harmonic transition-state theory on rev-vdW-DF2 gives the reaction cyclo[CCHCH2CH(O)CHCH]* → cyclo[CCHCHCH(O)CHCH]* + H* on Ru(10-15) (remark: this method missed its lab check on barriers) a log10 of the forward rate constant in s⁻¹ at 200 °C of 9.2, a log10 of the forward rate constant in s⁻¹ at 300 °C of 9.9, a log10 of the forward rate constant in s⁻¹ at 400 °C of 10.3 and a log10 of the reverse reaction rate per site in s⁻¹ at unit coverages and 300 °C of 3.6.
RPBE on rescaled r2SCAN geometries predicts that an unsupported nanowire of diameter 0.61 nm with its axis along [0001], made of WC (tungsten monocarbide) in #187 (8 atoms per unit cell, composition W4C4) (remark: not checked against measurements; partly reconstructed from the ideal cut) has an energy ΔE above the bulk crystalline phase (T = 0 K) of 1.286 eV per atom and an excess energy per unit nominal surface area at 0 K of 2.98 J m⁻².